Computed values

| Formula | System | Functional | Remark | Result |
|---|---|---|---|---|
| a-SiO2 with a surface OH coverage of 4.1 per nm² | reaction O-H* + SiMe2(nOct)(NMe2) → O-SiMe2(nOct)* + HNMe2 (SiMe2(nOct)(NMe2) = (dimethylamino)dimethyl(octyl)silane), supercell area 2.90 nm², p_gas = 10 Pa | transition-state theory on rev-vdW-DF2//r2SCAN+rVV10 | this method missed its lab check on sticking probabilities; a lower path may exist; crowded by its periodic images; no saddle was found; one patch of a glass that a learned potential made; the slab has a lower form | log10(r_net / s⁻¹) per site at 150 °C, competing reactions neglected 1.0; log10(r_net / s⁻¹) per site at 250 °C, competing reactions neglected 0.2; log10(r_net / s⁻¹) per site at 350 °C, competing reactions neglected -0.4; log10(r_net / s⁻¹) per site at 450 °C, competing reactions neglected -0.8 |
| bare Ru(0001) surface | reaction RuO4 → RuO3* + O* at a full inhibitor layer of pyridine (bound by pyridine → pyridine*; 2.5 per nm²), supercell area 1.57 nm², p_gas = 10 Pa | transition-state theory on r2SCAN+rVV10 | not checked against measurements; an unconfirmed saddle; other bonds change too; with estimated vibrations | log10(r_net / s⁻¹) per site at 150 °C, competing reactions neglected 4.3; log10(r_net / s⁻¹) per site at 250 °C, competing reactions neglected 4.2; log10(r_net / s⁻¹) per site at 350 °C, competing reactions neglected 4.1 |
| a-Al2O3 with a surface OH coverage of 7.2 per nm² | reaction O-[C4H12NSi]* + Hf(NMe2)4 → O-Hf(NMe2)3* + [C4H12NSi]NMe2 (Hf(NMe2)4 = tetrakis(dimethylamido)hafnium) at a full inhibitor layer of bis(dimethylamino)dimethylsilane (bound by SiMe2(NMe2)2 + H* → SiC4H12N* + C2H7N; 1.8 per nm²), supercell area 1.11 nm², p_gas = 10 Pa | transition-state theory on ωB97M-V//r2SCAN+rVV10 | not checked against measurements; from a constrained structure, not a true saddle; one patch of a glass that a learned potential made; the slab has a lower form; with estimated vibrations | log10(r_net / s⁻¹) per site at 150 °C, competing reactions neglected -19.4; log10(r_net / s⁻¹) per site at 250 °C, competing reactions neglected -17.0; log10(r_net / s⁻¹) per site at 350 °C, competing reactions neglected -15.4 |
| amorphous HfO2 with 6.7 OH per nm² | reaction O-H* + MoCl5 → O-MoCl4* + HCl at a full inhibitor layer of 3-hexyne (bound by hexyne + H* → C6H11*; 2.5 per nm²), 1.19 nm² cell, gas at 10 Pa | transition-state theory on rev-vdW-DF2//r2SCAN+rVV10 | not checked against measurements; an unconfirmed saddle; one patch of a glass that a learned potential made; the adsorbed precursor is ionized, so this holds only at about one per cell; with estimated vibrations | log10(r_net / s⁻¹) per site at 250 °C, competing reactions neglected -3.9; log10(r_net / s⁻¹) per site at 400 °C, competing reactions neglected -3.2; log10(r_net / s⁻¹) per site at 550 °C, competing reactions neglected -2.8 |
| amorphous Si3N4 with 4.3 × 10¹⁴ F/cm² and 4.3 × 10¹⁴ NH/cm² | reaction Ru(tmm)(CO)3 → RuC7H6O3* (in which the surface's Si-N bond parts; Ru(tmm)(CO)3 = tricarbonyl(trimethylenemethane)ruthenium), supercell area 1.16 nm², p_gas = 10 Pa | transition-state theory on r2SCAN+rVV10 | this method missed its lab check on sticking probabilities; its edge-sharing tetrahedra may be unusually reactive; one patch of a glass that a learned potential made; the product can fall back, so it assumes a further step that takes 1 s; the slab has a lower form; with estimated vibrations | log10(r_net / s⁻¹) per site at 150 °C, competing reactions neglected -17.0; log10(r_net / s⁻¹) per site at 250 °C, competing reactions neglected -13.9; log10(r_net / s⁻¹) per site at 350 °C, competing reactions neglected -12.7; log10(r_net / s⁻¹) per site at 450 °C, competing reactions neglected -12.8 |
| bare W(110) | reaction [CH3O3S]* + Mo(CO)6 → [CH3O3S]Mo(CO)5* + CO at a full inhibitor layer of methanesulfonic acid (bound by MeSO3H → CH3SO3* + ½ H2; 6.1 per nm²), 1.48 nm² cell, gas at 10 Pa | transition-state theory on optB88-vdW//r2SCAN+rVV10 | not checked against measurements; with estimated vibrations | log10(r_net / s⁻¹) per site at 150 °C, competing reactions neglected -11.1; log10(r_net / s⁻¹) per site at 250 °C, competing reactions neglected -9.5; log10(r_net / s⁻¹) per site at 350 °C, competing reactions neglected -8.4 |
| bare (100) face of TiN | reaction HfCl4 → HfCl4* (between the inhibitors) at a full inhibitor layer of ethanol (bound by EtOH → C2H5O* + ½ H2; 6.7 per nm²), less one molecule per cell,, supercell area 1.78 nm², p_gas = 10 Pa | transition-state theory on r2SCAN+rVV10 | not checked against measurements; from a constrained structure, not a true saddle; the product can fall back, so it assumes a further step that takes 1 s; the top may be a constrained point on the way into the layer; with estimated vibrations | log10(r_net / s⁻¹) per site at 150 °C, competing reactions neglected 2.5; log10(r_net / s⁻¹) per site at 250 °C, competing reactions neglected 1.9; log10(r_net / s⁻¹) per site at 350 °C, competing reactions neglected 0.8 |
| bare Cu(111) | reaction [C3H6Cl2Si]H* + RuO4 → [C3H6Cl2Si]ORuO2(OH)* at a full inhibitor layer of trichloro(propyl)silane (bound by Si(nPr)Cl3 → SiC3H7Cl2* + Cl*; 2.0 per nm²), 1.48 nm² cell, gas at 10 Pa | transition-state theory on rev-vdW-DF2//r2SCAN+rVV10 | not checked against measurements; an unconfirmed saddle; the product can fall back, so it assumes a further step that takes 1 s; with estimated vibrations | log10(r_net / s⁻¹) per site at 150 °C, competing reactions neglected -7.2; log10(r_net / s⁻¹) per site at 250 °C, competing reactions neglected -7.5; log10(r_net / s⁻¹) per site at 350 °C, competing reactions neglected -8.2 |
| H-terminated Si(110) (one H per top-layer Si atom) | reaction Si-H* + SiCl4 → Si-SiCl3* + HCl, supercell area 1.25 nm², p_gas = 10 Pa | transition-state theory on HSE06-D3(BJ)//r2SCAN+rVV10 | r2SCAN+rVV10 missed its lab check on sticking probabilities; with estimated vibrations | log10(r_net / s⁻¹) per site at 150 °C, competing reactions neglected -28.1; log10(r_net / s⁻¹) per site at 250 °C, competing reactions neglected -22.7; log10(r_net / s⁻¹) per site at 350 °C, competing reactions neglected -19.0; log10(r_net / s⁻¹) per site at 450 °C, competing reactions neglected -16.3 |